Simulation summary

- monoclinic HfO$_2$ [No. 14], lanthanum-vacancy pair (La$_{\mathrm{Hf}}$–v$_{\mathrm{O}}$), net charge -2, electron spin 1/2, host O site with 3 bonds to Hf averaging 2.08 Å, symmetry close to C1: HSE06 hybrid DFT total net spin on hafnium atoms 0.61 electrons, total net spin on lanthanum atoms 0.03 electrons, total net spin on oxygen atoms 0.36 electrons
- HfZrO$_4$ [No. 7], hafnium–oxygen divacancy (v$_{\mathrm{Hf}}$–v$_{\mathrm{O}}$), ferroelectric orthorhombic phase with alternating (001) planes of Hf and Zr, q = -3, S = 1/2, at the O site neighboring 2 Hf and 1 Zr at 2.11 Å on average, near-C1 symmetry: PBEsol on HSE06 geometries total net spin on hafnium atoms 0.21 electrons, total net spin on oxygen atoms 0.35 electrons, total net spin on zirconium atoms 0.43 electrons